Computed values

* RbNaS (P4/nmm): PBEsol unit-cell edge length a 4.649 Å, lattice constant c 7.548 Å, density 2.860 g/cm³, average nearest-neighbor distance ⟨dNN⟩ 2.978 Å [lab value: a = 4.711, c = 7.56 Å (anti-PbFCl)]